[r2SCAN+rVV10 on rescaled rev-vdW-DF2 geometries] subsurface interstitial P under the Mo/Si-terminated tetragonal MoSi2(110) surface, 1.9 P atoms/nm², most stable site 2.15 to 4.3 Å deep (remark: the same calculation in rev-vdW-DF2 missed its lab check on pure metals; metastable, as a structure with a displaced host atom lies over 1 eV lower): energy change on absorbing one phosphorus atom from PH3 gas, leaving 3/2 H2 in the gas phase (negative if energy is released) = 5.77 eV, energy with respect to surface-adsorbed P = 7.48 eV
[PBEsol on HSE06 geometries] cubic Y2O3, pair made of Si at the Y position and Zr at the Y position (Si_Y–Zr_Y), charge +1, spin 1/2, on the Y site with 6 O at a mean 2.28 Å and the Y site with 6 O at a mean 2.28 Å, about C1 symmetry, nucleus: Zr with 6 O at 2.05 to 2.76 Å, part of the defect and with the most spin (remark: hardly checked against measurements for such a metal; this charge is never the stable one; the orbital term is left out, and may be large; the isotropic part lacks core polarization): ⁹¹Zr dipolar hyperfine term T (A∥ = a_iso + 2T) = -12.5 MHz
[r2SCAN molecular dynamics] InGaZnO4, recoiling O atom, layered, Ga/Zn-ordered structure, axes b < a < c, bonded to 1 Ga and 3 In, 182-atom cell at 0 K, kicked about 3° off [001], 56° from pointing at a bonded neighbour, on a line that passes 1.7 Å from the O atom 4.5 Å ahead, one trajectory after a recoil of 15.7 eV (remark: may be off, as a trajectory didn't conserve energy well): elapsed time t at peak PE = 36.3 fs, PKA displacement magnitude Δr at maximum E_pot = 3.09 Å, closest approach between any two gallium atoms in the cell = 2.90 Å, d_min(Ga–In) reached in the cell = 3.06 Å, d_min(Ga–O) reached in the cell = 1.70 Å, d_min(Ga–Zn) reached in the cell = 2.82 Å
[rev-vdW-DF2//r2SCAN+rVV10] MoO2Cl2 on fluorinated wurtzite ZnO(0001) (5.6 bridging F/nm²), coverage 0.92 per nm², intact (remark: not checked against measurements; the slab has an unscreened polarization field; a bond of the surface opens): adsorption energy E_ads (negative = exothermic) = -1.70 eV
[HISS] monoclinic HfO2 [P21/c], Ba on Hf's site next to a vacancy of O, on the O site with 3 Hf neighbours at a mean 2.08 Å, net spin 1 μB at charge +1 and 0 μB at charge 0 (remark: one charge is never the lowest (negative U); the host also self-traps holes; such values missed their lab check): vertical optical ionization energy, hole to the valence band, initial charge state +1 = 2.64 eV
[harmonic transition-state theory on RPBE//rev-vdW-DF2] reaction AlH3(N(CH3)3)* → AlH3* + N(CH3)3* on Ru(0001) precovered with 1.3 hfac per nm², 1.59 nm² cell, hfac: hexafluoroacetylacetonate (remark: may be too fast, as any rise to the separated fragments isn't counted): log10 of the reactive uptake coefficient at 300 °C, excluding site blocking by the layer = 0.0
[ωB97M-V on a saddle from the learned potential OrbMol-v2] the gas-phase ligand exchange CuI + TiCl4 → CuCl + TiCl3I (remark: not checked against measurements; DFT didn't confirm this saddle): electronic energy of the transition structure in step 1 of the 2-step singlet mechanism referenced to the isolated reactants = -50.1 kJ mol⁻¹
[rev-vdW-DF2] HCl* decomposition into Cl* and H* on the Si-terminated (110) surface of Mo3Si precovered with 11.8 N atoms per nm², 1.35 nm² cell (remark: this method missed its lab check on clean surfaces' barriers; the surface itself rearranges; the layer rearranges into a lower form than its reference; an adsorbed state may be short-lived; the layer has a lower arrangement that the search missed; counts from the reactant's rearranged layer; the top may be too high, as its layer is in a higher form than the reactant's; may include a further rebuilding of the surface; the barrier may be far too high, as the top wasn't joined to the reactant; no saddle, as the path falls straight to the products): barrier along the proposed path, relative to the adsorbed reactant = 0.53 eV
[HSE06-D3(BJ)//r2SCAN+rVV10] clean GaAs(110), strained by −3.0% in its plane, neutral P atom on As's site, 1.27 nm² cell (remark: r2SCAN+rVV10 missed its lab check): segregation energy from the sixth atomic layer to the top atomic layer, negative if favourable = 0.23 eV, ΔE_seg from layer 6 to layer 2, negative when the atom prefers layer 2 = 0.00 eV, ΔE_seg from layer 6 to layer 3, negative when the atom prefers layer 3 = 0.04 eV, E_seg, 6th → 4th layer (negative if favorable) = 0.00 eV
[transition-state theory on r2SCAN+rVV10] germanium (100)-(2×1) surface, dimer dangling bonds each saturated by one H, reaction Ge-H* + Si2Cl6 → Ge-Si(SiCl3)Cl2* + HCl (ligand exchange on a hydrogen-ended surface; SiCl3 = trichlorosilyl), 1.28 nm² cell (remark: not checked against measurements): log₁₀ of the rate of crossing the barrier from the gas, per free site, in s⁻¹, at p = 1 Torr and T = 100 °C = -15.3, log₁₀ of the rate of crossing the barrier from the gas, per free site, in s⁻¹, at p = 1 Torr and T = 200 °C = -11.9, log₁₀ of the rate of crossing the barrier from the gas, per free site, in s⁻¹, at p = 1 Torr and T = 300 °C = -9.6, log₁₀ of the rate of crossing the barrier from the gas, per free site, in s⁻¹, at p = 1 Torr and T = 400 °C = -8.0, lg(k/s⁻¹), adsorbed state → TS, at 100 °C = -8.6, lg(k/s⁻¹), adsorbed state → TS, at 200 °C = -3.9
[r2SCAN ΔSCF on r2SCAN+rVV10 geometries] H-terminated Si0.5Ge0.5(100)-(2×1) (one H per dimer atom), Al atom (in C4H10AlO; bonded to O and C, and to Si of the surface) of the adsorbed product of the step Si-H* + AlMe2(OiPr) → Si-AlMe(OiPr)* + CH4, coverage 0.82 per nm² (remark: its lab check passed, but had no case like this; one random arrangement of the alloy; its calibration, in a metal, may not carry over; the product may have lower forms): Al 2p3/2 core-level binding energy (CLBE, from the surface's pre-adsorption vacuum level, aligned to one measured peak) = 78.09 eV
[PBEsol ΔSCF on HSE06 geometries] pseudomorphic Si0.75Ge0.25 on Si(001), Si atom (bonded to 3 Si at 2.35 to 2.50 Å; 2.0 Å from the defect's centre; 7.6 Å into the Si0.75Ge0.25 from the other interface) at a Si vacancy (charge -1; spin moment 1 μB; 7.6 Å into the Si0.75Ge0.25 from the interface) in a stack (remark: atoms' shifts narrowly missed their lab check; one small model of the interface; the frozen core made Si's shifts 12% too large in test molecules): Si 2p binding energy shift due to initial-state effects, relative to the line averaged over the Si0.75Ge0.25 interior before the defect is introduced = 0.12 eV
[DLPNO-CCSD(T)/CBS//B3LYP-D4 plus ωB97M-V/SMD solvation] the aqueous reaction H2O2 + In(OH)2(OInF2(H2O))(H2O) → InF2(OOH)(H2O) + In(OH)3(H2O), undissociated molecules at 1 mol/L in pure water, no explicit solvent (remark: checked against only a few measurements): Δ_rG(25 °C) = 53.4 kJ mol⁻¹
[LAK on r2SCAN geometries] amorphous indium zinc oxide with an atomic In:Zn ratio of 5:1, O atom (bonded to 4 In; 3.42 Å from the defect) at interstitial H (charge -1; as a hydroxyl; nearest metals In at 2.6 Å, In at 3.0 Å, In at 3.0 Å, In at 3.3 Å and In at 3.3 Å) (remark: such values missed their lab check; a learned potential made the glass; the structure isn't a minimum in HSE06; it may ionize in a larger cell; metals trap two of the electrons, and in HSE06 such forms are almost never as stable as charge +1; includes a lasting rearrangement of the glass; the sign means little, as η is near 1): ¹⁷O quadrupolar coupling constant C_Q = 1.55 MHz
[optB88-vdW on rev-vdW-DF2 geometries] clean Rh(111), ordered monolayer of the phosphonic acid C11H23O3P (R-PO(OH)2 → RPO3H* + ½ H2, R = undec-10-enyl), 4.6 molecules per nm², 2 per cell (remark: not checked against measurements): energy change per molecule on reaction of the gas with the uncoated surface (negative if energy is released) = -2.72 eV
[harmonic transition-state theory on rev-vdW-DF2] decomposition of chemisorbed or physisorbed RuCl2(CO) to surface-bound RuCl(CO) and Cl on Al/Ru-terminated RuAl(110) (remark: this method missed its lab check on barriers): 200 °C forward rate constant, log10(k/s⁻¹) = 10.8, 300 °C forward rate constant, log10(k/s⁻¹) = 11.1, 400 °C forward rate constant, log10(k/s⁻¹) = 11.3, lg(k_rev/s⁻¹) at 300 °C, site-normalised, unit coverages = 9.6